Relaxed structures from a DFT study of Sc on Zr's site next to Ta on Zr's site in ZrO2 (P21/c)

They can include metastable forms, forms that only their symmetry keeps from distorting, and reference structures, such as a clean host or a free molecule. Many lattices were held, and may come from another functional. Learned potentials proposed many of the starting structures, and made any amorphous part.

A supercell with the defect (96 O, 1 Sc, 1 Ta and 46 Zr atoms, charge +1, net moment 1 μB), relaxed in HSE06:
144
Lattice="-4.2917 -10.4497 -5.2508 4.2917 -10.4497 5.2508 -11.1685 5.2249 5.2802" pbc="T T T"
Ta -3.387 -10.212 -3.745
O -4.891 -9.147 -2.806
O -4.451 -11.725 -2.516
O -4.509 -6.588 -2.5
O -2.656 -9.582 -1.904
O -2.626 -14.786 -1.821
O -7.746 -9.518 -1.841
O -2.611 -4.329 -1.836
Zr -6.069 -10.675 -1.51
Zr -6.054 -5.441 -1.522
Zr -3.817 -13.274 -1.101
Zr -8.967 -8.049 -1.084
Zr -3.809 -8.049 -1.097
O -2.1 -17.444 -0.834
O -7.267 -12.152 -0.768
O -2.103 -12.163 -0.803
O -12.389 -6.954 -0.776
O -2.097 -6.957 -0.789
O -7.26 -6.921 -0.776
O -0.16 -19.674 -0.058
O -5.381 -14.406 -0.11
O -0.232 -14.414 -0.131
O -10.539 -9.17 -0.098
O -5.369 -9.172 -0.139
O -0.232 -9.2 -0.13
O -10.537 -3.953 -0.098
O -5.365 -3.949 -0.119
O -0.218 -3.935 -0.128
O -4.928 -11.722 0.13
O -10.074 -6.489 0.147
O -4.919 -6.495 0.126
O -3.049 -13.953 0.79
O -3.025 -8.76 0.772
O -8.193 -8.745 0.798
O -8.2 -3.516 0.808
O -3.03 -3.502 0.794
O -13.375 -3.597 0.861
Zr -1.342 -18.082 1.083
Zr -1.342 -12.853 1.103
Zr -6.5 -12.845 1.119
Zr -11.65 -7.62 1.109
Zr -6.493 -7.61 1.111
Zr -1.336 -7.615 1.111
Zr -11.636 -2.393 1.138
Zr -6.491 -2.388 1.114
Zr -1.333 -2.351 1.093
Zr 0.908 -15.456 1.521
Zr -4.242 -15.445 1.542
Zr 0.909 -10.29 1.481
Zr -9.396 -10.228 1.543
Zr -4.243 -10.231 1.532
Zr -9.398 -5.002 1.547
Zr -4.25 -4.991 1.523
Zr 0.906 -4.987 1.527
Zr -4.252 0.221 1.543
O -2.533 -16.579 1.818
O -2.524 -11.351 1.844
O -12.925 -6.083 1.819
O -2.543 -6.122 1.834
O -7.697 -11.363 1.867
O -7.702 -6.129 1.86
O -7.692 -0.902 1.86
O -2.545 -0.905 1.869
O -5.808 -14.33 2.523
O -0.646 -14.323 2.501
O -10.964 -9.113 2.524
O -5.806 -9.11 2.504
O -0.597 -9.094 2.533
O -10.978 -3.887 2.528
O -5.82 -3.88 2.517
O -0.655 -3.837 2.511
O -5.811 1.343 2.526
O -5.355 -17.013 2.76
O -10.514 -11.799 2.776
O -5.357 -11.791 2.769
O -0.176 -11.765 2.756
O -10.571 -6.57 2.757
O -5.361 -6.565 2.756
O -0.224 -6.531 2.759
O -10.513 -1.357 2.777
O -5.359 -1.337 2.768
O -8.631 -14.776 3.447
O -3.468 -14.767 3.416
O -8.634 -9.56 3.434
O -3.465 -9.535 3.413
O 1.75 -9.524 3.439
O -3.488 -4.31 3.413
O -8.636 0.892 3.439
O -8.656 -4.338 3.465
Zr -6.92 -15.89 3.745
Zr -12.078 -10.668 3.742
Zr -1.773 -10.669 3.737
Zr -12.089 -5.444 3.741
Zr -6.928 -5.45 3.75
Zr -1.802 -5.417 3.729
Zr -6.933 -10.684 3.75
Zr -12.073 -0.216 3.755
Zr -6.93 -0.226 3.75
Zr -9.847 -13.299 4.169
Zr -4.675 -13.284 4.168
Zr 0.519 -13.264 4.163
Zr -9.83 -8.071 4.169
Zr -4.683 -8.056 4.158
Zr 0.391 -7.968 4.191
Zr -9.836 -2.83 4.187
Zr -4.69 -2.83 4.172
Zr -9.814 2.385 4.165
O -8.138 -12.187 4.513
O -2.971 -12.154 4.478
O 2.213 -12.127 4.48
O -8.13 -6.947 4.476
O -2.966 -6.93 4.475
O -8.127 -1.732 4.493
O -6.235 -9.19 5.134
O -1.107 -9.171 5.143
O -6.254 -3.952 5.154
O -10.958 -11.734 5.4
O -5.799 -11.73 5.404
O -0.633 -11.71 5.385
O -10.945 -6.511 5.388
O -5.796 -6.493 5.386
O -0.632 -6.498 5.382
O -10.949 -1.266 5.413
O -5.794 -1.266 5.395
O -10.846 4.004 5.485
O 1.241 -8.756 6.008
O -9.066 -8.756 6.057
O -3.916 -8.733 6.059
O -9.09 -3.5 6.149
O -3.912 -3.518 6.053
O -9.056 1.72 6.075
Zr -7.362 -7.61 6.382
Zr -2.225 -7.614 6.38
Zr -7.35 -2.393 6.392
Zr -5.109 -10.229 6.79
Zr -5.119 -5.009 6.804
O -8.567 -11.381 7.125
O -8.55 -6.133 7.099
O -3.395 -6.113 7.102
O -8.548 -0.878 7.103
O -6.681 -9.131 7.77
O -6.668 -3.875 7.792
O -6.171 -6.604 8.015
Sc -7.662 -5.498 8.993
